Computed values

The recoil ejection of SiF from the surface of rearranged form of amorphous Si3N4 with F and NH (kick along the outward normal to the group SiF as a whole, which has 3 Si-N bonds to the surface and whose Si lies 1.49 Å below the highest atom, 1.16 nm² cell at 0 K) was studied in r2SCAN (remark: a learned potential made the glass), where its mean length of its Si-N bonds to the surface (before the kick) equals 1.75 Å, its Si-F bond length within the group (before the kick) equals 1.59 Å, its Q_Bader(group) before recoil equals 2.27 e, its Bader charge on the kicked Si atom before the kick equals 3.11 e and its mean Bader charge on the bonded N neighbors before the kick equals -2.29 e.